AlNZr2 (10-10) surface [P63/mmc, no. 194], 5.6 Å film by PET-OMat-S (machine-learned potential) -> E_surf 1.80 J/m^2
VSn2 [Fddd], (010) surface, 4.7 Å film by r²SCAN -> E_surf 0.96 J/m^2
tetragonal WSi2 [I4/mmm], (001) surface, 11.7 Å film by PET-MAD-S 1.6 (machine-learned potential) -> E_surf 2.20 J/m^2
Al2As2GaP (010) surface [Imm2, no. 44], 12.0 Å film by MACE-MPA-0+D3(BJ) (machine-learned potential) -> E_surf 0.90 J/m^2
GeO4Si (100) surface [Pmn21, no. 31], 4.2 Å film by rigid-ion Morse (force field) -> E_surf 2.67 J/m^2
fcc copper (111) surface, 16.4 Å film by PW91 (remark: doubtful: it includes the strain energy of another functional's geometry) -> E_surf 1.26 J/m^2 [observed: Cu (Fm-3m): mean surface energy = 1.65 J/m² (solid-vapor)]
Mo3Te3Tl (10-10) surface [P63/m, no. 176], 8.4 Å film by GGA-PBEsol (remark: doubtful: it includes the strain energy of another functional's geometry) -> E_surf 0.13 J/m^2
CoNiSi4 (11-20) surface [R-3m, no. 166], 3.8 Å film by MACE-MPA-0 (machine-learned potential) -> E_surf 1.46 J/m^2